Simulation summary

According to r²SCAN+rVV10//rev-vdW-DF2, CoCp(CO)2 adsorbed on Co/Si-terminated CoSi(100) (remark: the same calculation in rev-vdW-DF2 missed its lab check; the slab's lower magnetic state isn't used) has an adsorption energy, with more negative values meaning stronger binding of -2.50 eV and a formation energy relative to Co(s), CH4(g), H2O(g) and H2(g) of 8.72 eV.
At the rev-vdW-DF2 level, the band of the wag of CH2 bonded to C and N (mixed with the umbrella of CH3 bonded to C; 3 modes per cell) at the reacting site after the step O-H* + Hf(NEtMe)4 → O-Hf(NEtMe)3* + HNEtMe on 2×1-reconstructed (100) face of silicon with each row consisting of identically oriented OH–Si–Si–H dimers (computational cell 1.2 nm² in area) (remark: not checked against measurements; the product may have lower forms) shows an infrared intensity per cell for polarization perpendicular to the surface of 5.4 km/mol.